Calculated properties

[r2SCAN] Ga3AlP4 in P-43m, Nb on Ga's site, an ordered alloy: nearest-neighbour Nb–P distance, charge state +2 = 2.41 Å, Δr(Nb) from the lattice site, q = +2 = 0.02 Å, nearest-neighbour Nb–P distance, charge state +1 = 2.44 Å, Δr(Nb) from the lattice site, q = +1 = 0.02 Å, nearest-neighbour Nb–P distance, charge state 0 = 2.46 Å, Δr(Nb) from the lattice site, q = 0 = 0.01 Å